1. Ir4SiGe3 (Cm), on the lattice of Co4SiGe3: PBE+rVV10L calculated band gap 0.0 eV
2. GeO5W (I4mm): DFT-PBEsol calculated band gap 1.8 eV
3. indium(III) hydride (InH3) (P-3m1), pressurized to 12 GPa: AM05 D(E_F) 0.158 states/eV per atom, ⟨v_F⟩ 7.860 10⁵ m/s
4. D022 tantalum trialuminide: DFT-PBEsol unit-cell parameter a 3.829 Å, lattice constant c 8.503 Å, ρ_calc 6.978 g/cm^3, mean nearest-neighbor separation 2.707 Å; vs experiment: a = 3.84, c = 8.56 Å (DO22), density = 7.02 g/cm³ (298 K)